DFT results

MoNi2 [Cmcm], on the lattice of MoRh2 | r²SCAN | mean distance to the nearest neighbour: 2.640 Å | mean distance from the Ni site to its 12 nearest neighbours: 2.718 Å
GaLuNi [P-6m2], on the lattice of LaNiGa | r²SCAN | mean distance to the nearest neighbour: 2.707 Å | mean distance from the Lu site to its 12 nearest neighbours: 3.192 Å